DFT results

When BiAlS3 (R3c) (at 1.5 GPa) is calculated with PBEsol, the static permittivity is 30.0.